We ran r2SCAN meta-GGA on B6FeMn [#8] and found that its maximum local magnetic moment is 0.65 Bohr magnetons, its spontaneous magnetization is 0.00 T and its magnitude of the spin polarization at the Fermi level is 0.00 %. When C4Cr3Tc2 [#160] is calculated with r2SCAN meta-GGA, the ρ(300 K) for 8 nm × 8 nm wire (r2SCAN, SOC-corrected where applicable) is 22.0 μΩ·cm, the electron transport relaxation time τ_tr at 300 K (Drude model, r2SCAN, incl. any SOC correction) is 16.0 fs, the phonon-limited resistivity at 77 K from the Ziman formula (r2SCAN, including any spin-orbit correction) is 0.87 μΩ·cm, the bare plasma frequency from the r2SCAN functional, after any correction for spin-orbit effects is 3.88 eV, the temperature coefficient of resistivity (TCR) due to electron-phonon scattering at 300 K is 0.496 % per K and the ρ_max/ρ_min over directions (r2SCAN, SOC-corrected where applicable) is 4.80. We ran r2SCAN+rVV10 with the gap of HSE06, with independent particles on HgAsO2 [P21/c] and found that its k (film, λ = 193 nm) is 1.58 and its optical constant n of the film at a wavelength of 193 nm is 1.98. We ran r2SCAN meta-GGA on Bi2O6TiZn [#7] and found that its average volume per atom is 14 Å3/atom. When the O16Sr2Te7 (0001) surface [#143] is calculated with r2SCAN meta-GGA (remark: perhaps lowered by a distortion), the surface energy per unit area is 0.7 J/m2. We ran r2SCAN meta-GGA on the BaGe2Ru3 (10-11) surface [#191] and found that its surface energy per unit area is 1.4 J/m2. When MoAs2Te2 [P3m1] is calculated with HSE06 hybrid DFT, the hole Fermi surface complexity factor (HSE06) is 1.0, the minimum effective mass of holes over all directions at the HSE06 level is 1.23 m_0, the largest eigenvalue of the HSE06 hole effective mass tensor is 3.45 m_0, the smallest HSE06 direct gap between the top two valence bands near the band edge is 0.76 eV, the assured hole Fermi surface complexity factor (HSE06) is 1.0 and the assured hole DOS mass m_dh calculated with the HSE06 hybrid functional is 1.53 m_0. We ran HSE06 hybrid DFT on As2Be3SiTe2 [#115] and found that its computed band-gap energy is 1.2 eV. When WSi4As2P4 [P-6m2] (temperature: 300) is calculated with r2SCAN+rVV10, the Γ_4ph/Γ_total of heat-carrying phonons at 300 K (r2SCAN, BTE) is 10.3 % and the mean free path above which phonons carry half of the heat at 300 K (Boltzmann transport, r²SCAN) is 255.7 nm. When BeGeO3 [Aem2] is calculated with r2SCAN meta-GGA, the elastic shear modulus is 50 GPa and the Young's modulus is 126 GPa. When α-SrCN2 [Pnma] is calculated with r2SCAN meta-GGA, the bulk modulus K is 57 GPa. When the ErRu4Zr3 (211) surface [#229] is calculated with r2SCAN+U, the workfunction is 3.6 eV. We ran r2SCAN meta-GGA on B4O12Si3 [#220] (temperature: 300) and found that its c-axis κ_lat at 300 K from first-principles Boltzmann transport (r²SCAN) is 1.34 W m⁻¹ K⁻¹. We ran r2SCAN meta-GGA on HgSc2Se4 [#227] and found that its computed band-gap energy is 0.1 eV. We ran r2SCAN with independent particles and HSE06's gap, at 589 nm on As4Br2Cl4F7K3O [#1] (gap: HSE06, wavelength: 589, thickness: 500) and found that its sub-direct-gap refractive index n(589 nm) is 1.68 and its refractive-index anisotropy Δn at 589 nm (when below the direct energy gap) is 0.347. We ran r2SCAN+D4 on F2Hf4N3 [#164] and found that its mass density is 11.86 g/cm^3, its decomposition energy (negative if stable) is 228 meV atom⁻¹ and its D(E_F) is 0.28 per eV per atom. When AcCdGa3 [I-4m2] is calculated with r2SCAN meta-GGA, the ΔH_f is -0.5 eV atom⁻¹. When Mg3Zr12N16 [R-3m] is calculated with r2SCAN meta-GGA, the net magnetization is 0.0 Bohr magnetons per atom. We ran r2SCAN meta-GGA on Al3AsBi3In [#160] and found that its bulk modulus K is 47 GPa. We ran r2SCAN meta-GGA on Al2Au3CuGa2Te8 [#81] (temperature: 300) and found that its isotropic average of the lattice thermal conductivity tensor at 300 K without isotopic disorder (phonon Boltzmann equation, r2SCAN meta-GGA) is 0.40 W m⁻¹ K⁻¹, its Γ_4ph/Γ_total of heat-carrying phonons at 300 K (r2SCAN, BTE) is 28.1 % and its mean free path above which phonons carry half of the heat at 300 K (Boltzmann transport, r²SCAN) is 5.9 nm. We ran HSE06 hybrid DFT on CuAlSi2P4 [I-42m] and found that its computed band-gap energy is 1.3 eV. When the HPSr2 (11-1) surface [#14] is calculated with r2SCAN+rVV10, the surface energy per unit area is 0.7 J/m2. We ran phonons at Γ and the response to a field (r2SCAN) on BrIZr [#160] (temperature: 900, bands: hse06, carriers: holes, doping: 19) and found that its total (electronic + ionic) dielectric constant passed to AMSET is 10.2 and its effective polar optical phonon energy is 25 meV. We ran DD-r2SCANH on spinel Co2MgO4 and found that its excess of the smallest direct bandgap over the fundamental bandgap at the DD-r2SCANH level is 0.00 eV.